Simulation summary

* Pd3Te8 in R-3: HSE06 density of states within about 0.4 eV of the Fermi energy 0.413 states/eV per atom
* TiZr5N6 in #164, neutral Ti-on-Zr antisite (Ti_{Zr}) (site 1 of 3), 36 atoms per supercell: HSEsol density of states within about 0.4 eV of the Fermi energy 0.296 states/eV per atom
* face-centered cubic elemental ruthenium, substitutional Pd dopant (Pd_{Ru}), on 1 of 27 sublattice sites: r2SCAN+rVV10 density of states within about 0.4 eV of the Fermi energy 0.990 states/eV per atom
* Cs2TaClBr5 in I4mm, Nb substituting for Ta, 1 in 4: GGA-PBEsol density of states within about 0.4 eV of the Fermi energy 0.760 states/eV per atom
* AuSrSi in #156, neutral Au monovacancy (V_{Au}), 54 atoms per supercell: vdW-DF3-opt1 density of states within about 0.4 eV of the Fermi energy 0.577 states/eV per atom
* AlGaTi4N2 in #187, neutral Ti monovacancy (V_{Ti}) (site 1 of 2), 32 atoms per supercell: TM density of states within about 0.4 eV of the Fermi energy 0.423 states/eV per atom
* Co2PtPdSi2 in P4mm, Fe substituting for Co, 12.5% Fe: OFR2 density of states within about 0.4 eV of the Fermi energy 0.678 states/eV per atom, spin polarization near E_F -26.18 %, total spin moment m_s of the cell 4.528 Bohr magnetons, maximum local spin moment 2.395 Bohr magnetons
* Ni4Pt3Ge4 in #156, neutral Ni monovacancy (V_{Ni}) (next to 6 Ge, 3 Ni and 4 Pt), 33 atoms per supercell: GGA-PBEsol density of states within about 0.4 eV of the Fermi energy 0.492 states/eV per atom
* Ag2GeTe3 in #8, neutral Ag interstitial (Ag_{i}), 30 atoms per supercell: GGA-PBEsol density of states within about 0.4 eV of the Fermi energy 0.258 states/eV per atom
* Ga3AgPt2Pd2La2 in #24: HSE06 density of states within about 0.4 eV of the Fermi energy 0.462 states/eV per atom
* Pd9Mg2Ca in #123: mBEEF density of states within about 0.4 eV of the Fermi energy 0.788 states/eV per atom
* CrZr2TaC4 in Cmmm: r²SCAN density of states within about 0.4 eV of the Fermi energy 0.205 states/eV per atom, spin polarization near E_F 23.39 %, maximum local spin moment 2.465 Bohr magnetons